| crystal | space group | case | functional | remark | result | measured |
|---|---|---|---|---|---|---|
| CuS2 | P63/mmc | - | PBE+D3(BJ) | - | density 4.074 g/cm^3; average distance from each atom to its closest neighbor 2.243 Å; length of lattice vector a 3.657 Å; c lattice constant 8.985 Å; minimum Cu–neighbor distance d_min 2.376 Å | CuS2 (pyrite type, Pa-3): density 4.24 g/cm³ |
| AgCoZr2F11 | P-1 | - | PBE+U | - | length of lattice vector a 5.790 Å; cell parameter along the b axis 5.836 Å; c lattice constant 7.856 Å | - |
| YI₃ (yttrium triiodide) | P-31m | - | rev-vdW-DF2 | - | enthalpy of formation -1.78 eV atom⁻¹ | YI3 (R-3): formation enthalpy -143.2 kcal/mol (298 K) |
| Pb₂SSe | R-3m | - | PBEsol | - | wavenumber of the lowest-lying optical phonon at the Brillouin zone centre (negative if imaginary) 59.29 1/cm | - |
| Cs₂Zn₃N₂Se | P6/mmm | pressurized to 4.5 GPa | HSE06@PBE | - | calculated minimum direct band gap 1.412 eV | - |
| HfTiO4 | Pmmm | -0.75% uniaxial strain along [010] | r2SCAN | doubtful | average electron effective mass 0.95 m_e | - |
| Cs₂TlGaBr₃F₃ | R3m | - | PBE | doubtful | mh* (harmonic average over directions) 1.258 m_e | - |
| CuPt-ordered GaAlAs₂ | R3m | - | GFN1-xTB (tight binding) | - | wavenumber of the lowest-lying optical phonon at the Brillouin zone centre (negative if imaginary) 43.99 1/cm | - |